Formula  Space group  System  Functional  Result
Ba2Ca3Sn4  P21/c  -  r²SCAN  formation energy per atom -0.78 eV atom⁻¹
Sr₃Ca₂Ag₄  C2/m  -  r²SCAN  zz component of the Ca electric-field-gradient tensor in its principal axis system 3.78 ×10²¹ V/m²; (V_xx − V_yy)/V_zz at the Ca site 0.14; absolute value of eQV_zz/h at the calcium nucleus 3.73 MHz; highest ν_NQR(Ca) 0.797 MHz
AlSiAs₃  Pnma  -  r²SCAN  zz component of the Al electric-field-gradient tensor in its principal axis system -2.19 ×10²¹ V/m²; (V_xx − V_yy)/V_zz at the Al site 0.34; absolute value of eQV_zz/h at the aluminum nucleus 7.75 MHz; highest ν_NQR(Al) 2.27 MHz; zz component of the Si electric-field-gradient tensor in its principal axis system -0.45 ×10²¹ V/m²; (V_xx − V_yy)/V_zz at the Si site 0.32
NaV(SO₄)₂  R3̄  -  r2SCAN+U  effective mass of electrons 17.00 mₑ
LaPdAuAl₂  P4/nmm  -  r²SCAN  daylight transmission at 10 nm thickness 33 %; bandwidth of hyperbolic dispersion 0.00 eV; mean imaginary dielectric constant ε₂ due to interband transitions at wavelengths of 800 to 2500 nm 34
Ni4CuAl2  P21/m  -  r²SCAN  ε_2^inter(3 eV) 8.9; ε_2^inter(5 eV) 9.6
Pd₄CuAu₃  I4/mmm  -  r²SCAN  plasma frequency 5.94 eV; root mean square (RMS) electron velocity on the Fermi surface 6.53 ×10⁵ m/s; λ × ρ_0 10.3 ×10⁻¹⁶ Ω m²; smallest intraband plasma frequency 5.63 eV; maximum plasma frequency 6.09 eV; product of resistivity and electron mean free path along the most favourable axis 9.61 ×10⁻¹⁶ Ω m²
Ba₂ZnSn₃  Fmmm  119Sn Mössbauer spectroscopy  r²SCAN  ⟨δ⟩ relative to CaSnO₃ or SnO₂ 1.96 mm/s
Ag₅Br₂F₅  P1̄  -  r²SCAN  hole effective mass at 18 degrees from the crystallographic c direction 2.1 mₑ; hole effective mass at 34° from the a* axis 3.9 mₑ; effective hole mass 6° away from the [11̄0] direction 6.8 mₑ
CrRhIr₆  P4/mmm  -  r²SCAN  total magnetic moment per atom 0.00 μB per atom
Ni₃InGa₂  P6/mmm  -  r²SCAN  unscreened plasma energy of the conduction electrons 5.51 eV; minimum unscreened ħω_p over polarizations 3.27 eV; lowest plasmon frequency 14.02 eV; localised surface plasmon Q factor (−ε_1/ε_2) for 633 nm light 0.58; solar-weighted absorptance of an optically thick sample 36 %; daylight transmission at 10 nm thickness 33 %
GdCu3Mn4O12  Im-3  -  r2SCAN+U  minimum Mn–O interatomic distance 1.92 Å; minimum Cu–O interatomic distance 1.96 Å; minimum Gd–O interatomic distance 2.53 Å
C₁₄H₂₀CuN₁₀O₈  P1̄  -  r2SCAN+rVV10  magnetic moment on the copper atom 0.69 Bohr magnetons
SrAu₂InAl  P4/nmm  -  r²SCAN  minimum Au–Al interatomic distance 2.52 Å; minimum Au–In interatomic distance 2.86 Å; minimum Sr–Au interatomic distance 3.43 Å
RbLi3Pa4O12  Im-3  -  r²SCAN  minimum Li–O interatomic distance 2.17 Å; minimum Pa–O interatomic distance 2.19 Å; minimum Rb–O interatomic distance 2.94 Å
Y₅AgTe₄  I4/m  -  r2SCAN+rVV10  B_0 64 GPa
KTiS2  R3m  -  r²SCAN  zz component of the K electric-field-gradient tensor in its principal axis system -4.02 ×10²¹ V/m²; (V_xx − V_yy)/V_zz at the K site 0.00; absolute value of eQV_zz/h at the potassium nucleus 5.87 MHz; highest ν_NQR(K) 2.93 MHz; zz component of the Ti electric-field-gradient tensor in its principal axis system -1.10 ×10²¹ V/m²; (V_xx − V_yy)/V_zz at the Ti site 0.00
C₄H₁₂B₁₀O₄  P1̄  -  r2SCAN+SOC  spin splitting ΔE_VB 0.00 meV; valence-band spin-splitting strength α_v 0.00 eV Å; conduction-band spin splitting Δ_c 0.00 meV; conduction-band spin-splitting constant α 0.00 eV Å
Li2MnBr4  Cmmm  -  r2SCAN+U  average Bader charge of Li 0.92 e; average Bader charge of Mn 1.35 e; average Bader charge of Br -0.80 e
Ti₅TaIr₂  P4̄m2  193Ir Mössbauer spectroscopy  r²SCAN  Ir IS vs. Ir metal 1.94 mm/s
ZrVCo  Amm2  -  r²SCAN  ⟨V_Bader⟩(Zr) 14.6 Å3; ⟨V_Bader⟩(V) 14.1 Å3; ⟨V_Bader⟩(Co) 16.3 Å3
Li4Sr2PbSn  Pmm2  -  r²SCAN  ⟨V_Bader⟩(Li) 4.3 Å3; ⟨V_Bader⟩(Sr) 24.5 Å3; ⟨V_Bader⟩(Pb) 72.9 Å3; ⟨V_Bader⟩(Sn) 72.5 Å3
CaCuSbSe3  P21/m  -  r²SCAN  zz component of the Ca electric-field-gradient tensor in its principal axis system 0.97 ×10²¹ V/m²; (V_xx − V_yy)/V_zz at the Ca site 0.01; absolute value of eQV_zz/h at the calcium nucleus 0.957 MHz; highest ν_NQR(Ca) 0.205 MHz; zz component of the Cu electric-field-gradient tensor in its principal axis system 2.38 ×10²¹ V/m²; (V_xx − V_yy)/V_zz at the Cu site 0.16
NaSrHoBr₆  P3̄1c  -  r2SCAN+rVV10  formation energy per atom -2.13 eV atom⁻¹
Zr₂Pt₂InSb  I4̄2d  -  r2SCAN+SOC  spin splitting ΔE_VB 0.00 meV; conduction-band spin splitting Δ_c 31 meV; conduction-band spin-splitting constant α 0.34 eV Å
CePa₄O₁₀  I4/mmm  -  r²SCAN  formation energy per atom -3.88 eV atom⁻¹
MgAuIn₂  Cmcm  -  r²SCAN  formation energy per atom -0.29 eV atom⁻¹
Ba₈PdN₂  C2/m  -  r2SCAN+rVV10  formation energy per atom -0.41 eV atom⁻¹
FrNa₂AsS₄  I4̄2m  -  r2SCAN+rVV10  volume per atom 28.5 Å^3/atom
Y₂Rh₃Ir₃B₄  P2/m  -  r²SCAN  absorption cross section per unit volume of a small sphere in water from 400 to 700 nm 16 μm²/μm³; absorption cross section per unit volume of a small sphere in water from 700 to 1350 nm 4.0 μm²/μm³
C17H13NO3  P-1  -  r2SCAN+rVV10  average Bader charge of C 0.23 e; average Bader charge of H 0.07 e; average Bader charge of O -1.17 e; average Bader charge of N -1.26 e
PbMgMnBr₆  P3̄1c  -  r2SCAN+U+rVV10  effective mass of electrons in the (001) plane 1.1 mₑ; electron effective mass along the c axis 0.59 mₑ